First-principles data

compound & space group & functional & computed band gap E_g [eV] \\
\hline
Fe2Cr3O12 & Pbcn & r²SCAN+U+rVV10 & 2.29 \\
Be3MgN4Si & #11 & DFT-HSE06 & 4.31 \\
NaS4W & #3 & r²SCAN+rVV10 & 1.65 \\
Be13C5N2 & #160 & DFT-HSE06 & 1.29 \\